Calculated properties

Task: estimate the DFT-r2SCAN result for Y2LaSi6N11 (No. 100).
Answer: shear modulus 100 GPa and Young's modulus 249 GPa

Task: estimate the DFT-r2SCAN result for Ta2YO6 (No. 26).
Answer: shear modulus 63 GPa and Young's modulus 169 GPa

Task: estimate the r²SCAN+rVV10 result for Zn3HgSe4 (No. 215).
Answer: shear modulus 23 GPa and Young's modulus 62 GPa

Q: What does r²SCAN+rVV10 give for Sn2In6Cd2AsP9 (No. 1)?
A: The shear modulus is 32 GPa and the Young's modulus is 84 GPa.

Q: What does r²SCAN+U give for AuFeO2 (No. 166)?
A: The shear modulus is 52 GPa and the Young's modulus is 140 GPa.

Task: estimate the r²SCAN+U result for Rh3Fe2LiO8 (No. 212).
Answer: shear modulus 62 GPa and Young's modulus 168 GPa

Task: estimate the r²SCAN+U result for ErCuO2 (R-3m).
Answer: shear modulus 38 GPa and Young's modulus 105 GPa

Q: What does DFT-r2SCAN give for Sn4RuMg (No. 140)?
A: The shear modulus is 57 GPa and the Young's modulus is 139 GPa.